Simulation summary

According to optB88-vdW, the (11-20) surface of Ag2Cu4Al (R3m) (6.8 Å film) (remark: doubtful) has an electronic density of states near the Fermi level (within about 0.2 eV) of 0.183 states/eV per atom.

According to HSE, a slab cut parallel to the (100) plane of TaCo₂Ni (about 9 Å thick, with Ir for the outermost Co) has an electronic density of states near the Fermi level (within about 0.2 eV) of 0.367 states/eV per atom, a spin polarization P close to the Fermi level of -10.44 % and a highest spin magnetic moment among all atomic sites of 1.957 Bohr magnetons.

At the r²SCAN level, the (100) surface of ZrCoPt₂ (I4/mmm) (7.8 Å film) shows an electronic density of states near the Fermi level (within about 0.2 eV) of 0.674 states/eV per atom, a spin polarization P close to the Fermi level of -25.19 % and a highest spin magnetic moment among all atomic sites of 2.120 Bohr magnetons.

At the HSE level, the (101̄0) surface of Hf₃Cu₄Si₂ (P6̄2m) (16.2 Å film) shows an electronic density of states near the Fermi level (within about 0.2 eV) of 0.321 states/eV per atom.

According to SOGGA, the (110) surface of Ta₅WRu₄ (P4/mmm) (9.0 Å film) has an electronic density of states near the Fermi level (within about 0.2 eV) of 0.690 states/eV per atom.

According to r²SCAN, the (101̄0) surface of TiTa₆Nb₂ (P3̄m1) (8.0 Å film) has an electronic density of states near the Fermi level (within about 0.2 eV) of 1.351 states/eV per atom.

According to GGA-PBEsol, WRh₂Cu (I4/mmm) has an electronic density of states near the Fermi level (within about 0.2 eV) of 0.446 states/eV per atom, a Fermi-surface average of vF of 5.582 10⁵ m/s, a GH of 117.7 GPa, a Hill-averaged Young's modulus of 310.6 GPa, an elastic stiffness c11 of 370.2 GPa and an elastic stiffness c12 of 230.8 GPa.

According to HSE12s, the (100) surface of Rh₈Pt (I4/mmm) (8.1 Å film) has an electronic density of states near the Fermi level (within about 0.2 eV) of 0.841 states/eV per atom.

According to r²SCAN, the (110) surface of ScAgZn2 (F-43m) (11.3 Å film) (remark: doubtful) has an electronic density of states near the Fermi level (within about 0.2 eV) of 0.504 states/eV per atom.

According to optPBE-vdW, the (101̄0) surface of ordered PdIn₀.₅Ga₀.₅ (P6₃/mmc) (10.8 Å film) has an electronic density of states near the Fermi level (within about 0.2 eV) of 0.369 states/eV per atom.

At the r²SCAN level, the (101̄1) surface of FeCo₂Ni₂ (R3̄m) (4.2 Å film) shows an electronic density of states near the Fermi level (within about 0.2 eV) of 0.915 states/eV per atom, a spin polarization P close to the Fermi level of -69.33 % and a highest spin magnetic moment among all atomic sites of 3.073 Bohr magnetons.

At the r2SCAN+SOC level, the (112̄0) surface of Au₂SnBi (P6̄m2) (6.7 Å film) shows an electronic density of states near the Fermi level (within about 0.2 eV) of 0.537 states/eV per atom.

According to WC, a slab cut parallel to the (001) plane of YAuSi (about 12 Å thick (on the ordered crystal's own axes), with La for the outermost Y) has an electronic density of states near the Fermi level (within about 0.2 eV) of 0.569 states/eV per atom.

At the r²SCAN level, the (101̄0) surface of Sc₃Pd₂Ni (P3̄m1) (11.8 Å film) shows an electronic density of states near the Fermi level (within about 0.2 eV) of 0.680 states/eV per atom.

At the rVV10 level, a two-dimensional (2D) nanosheet of V₂MoSe₆ (C2/m) (2 layers) (remark: doubtful) shows an electronic density of states near the Fermi level (within about 0.2 eV) of 0.382 states/eV per atom.

According to v2-sregTM, the (10-10) surface of Zr2N (P-3m1) (11.3 Å film) has an electronic density of states near the Fermi level (within about 0.2 eV) of 1.066 states/eV per atom.